First-principles data

a ferroelectric o-phase (Pca21) ZrO$_{2}$ (001) layer between two grounded Ti-terminated TiN (111) contacts (8 cation planes thick, rock-salt TiN strained to fit the film, abrupt single-domain model, polarization counted from cubic fluorite, with 1/2 O added for each outermost cation at its top interface, polarized toward the top interface, planes counted from the interface that the polarization points away from) was studied in r2SCAN+rVV10 (remark: not checked against measurements), where its out-of-plane component of the cation–anion relative polar displacement for cation layer 8 equals -0.12 angstrom.